First-principles data

Crystal  Space group  Case  Functional  Result
Hf2ZrS3Se3  P31m  sheet, 3 layers  HSE06+D3  electron effective mass 0.42 electron masses
Rb2TeCl4I2  I4/m  -  r²SCAN  elastic constant C33 16.91 GPa; elastic constant C44 5.30 GPa; Poisson's ratio (Hill average) 0.289; longitudinal speed of sound in a polycrystal 2.113 km/s; transverse speed of sound in a polycrystal 1.151 km/s; elastic Debye temperature 115.5 K